First-principles data

Compound & Space group & Case & Functional & Electronic permittivity, as AMSET was given it \\
\hline
CuGaTeS & Cc, no. 9 & - & perturbation theory (r2SCAN) & 9.7 \\
Cs2Sn2O3 & Pnma & - & perturbation theory (r2SCAN) & 3.8 \\
Cu₂InAlO₄ & P3̄m1, no. 164 & - & perturbation theory (r2SCAN) & 5.1 \\
La₃Au₃Sb₄ & I4̄3d, no. 220 & - & perturbation theory (r2SCAN) & 22.7 \\
ScSb₃Te₆ & R3̄m, no. 166 & - & perturbation theory (r2SCAN) & 21.3 \\
NaMg4P3 & R-3m & - & perturbation theory (r2SCAN) & 6.5 \\
CdP₂ & I4₁22, no. 98 & - & perturbation theory (r2SCAN) & 10.0 \\
chalcopyrite BeGeAs₂ & - & - & perturbation theory (r2SCAN) & 11.2 \\
ilmenite-type CuVO₃ & R3̄, no. 148 & - & perturbation theory (r2SCAN+U) & 11.8 \\
Tl₃TaSe₄ & I4̄3m, no. 217 & - & perturbation theory (r2SCAN) & 7.2 \\
TaI₄ & C2/m, no. 12 & - & perturbation theory (r2SCAN) & 6.8 \\
K₂SO₃ & P3̄m1, no. 164 & - & perturbation theory (r2SCAN) & 2.4 \\
Ga₂AlTe₃ & C2/m, no. 12 & - & perturbation theory (r2SCAN) & 8.0 \\
BeZnSi₂As₄ & I4̄, no. 82 & - & perturbation theory (r2SCAN) & 10.3 \\
BiSbTe3 & P21/m & temperature: 600, bands: hse06, carriers: electrons, doping: 19 & perturbation theory (r2SCAN) & 28.7 \\
chalcopyrite ZnSiAs₂ & - & - & perturbation theory (r2SCAN) & 11.0 \\
K₂ZnTe₂ & Ibam, no. 72 & - & perturbation theory (r2SCAN) & 4.5 \\
Ag₂CdSiTeS₃ & Cm, no. 8 & - & perturbation theory (r2SCAN) & 6.7 \\
InTe & P6₃/mmc, no. 194 & temperature: 600, bands: hse06, carriers: holes, doping: 19 & perturbation theory (r2SCAN) & 8.3 \\
Zn₃Sn₂O₇ & Cmc2₁, no. 36 & - & perturbation theory (r2SCAN) & 4.4 \\
Sb₂Te₃ & Pnma, no. 62 & - & perturbation theory (r2SCAN) & 24.7 \\
BiPdSbO₆ & P312, no. 149 & - & perturbation theory (r2SCAN) & 6.9 \\
Na₃CuTe₂ & Pnma, no. 62 & - & perturbation theory (r2SCAN) & 5.6 \\
wurtzite LaN & - & - & perturbation theory (r2SCAN) & 6.6 \\
RuGa₂ & Fddd, no. 70 & temperature: 600, bands: hse06, carriers: holes, doping: 19 & perturbation theory (r2SCAN) & 24.6 \\
ordered Hg₀.₂₅Cd₀.₇₅Te & P4̄3m, no. 215 & - & perturbation theory (r2SCAN) & 8.8 \\
MgBeGe2P4 & I-4 & - & perturbation theory (r2SCAN) & 9.2 \\
ZrSnO₃ & R3̄, no. 148 & - & perturbation theory (r2SCAN+U) & 4.6 \\
CuGa₂AsTe₂ & I4̄m2, no. 119 & - & perturbation theory (r2SCAN) & 12.4 \\
LuBiTe₃ & R3m, no. 160 & - & perturbation theory (r2SCAN) & 13.4 \\
Ga2GeTe & I-42d & temperature: 600, bands: hse06, carriers: electrons, doping: 19 & perturbation theory (r2SCAN) & 13.6 \\
ZrSnSe₄ & P3̄m1, no. 164 & temperature: 900, bands: hse06, carriers: electrons, doping: 19 & perturbation theory (r2SCAN) & 8.8 \\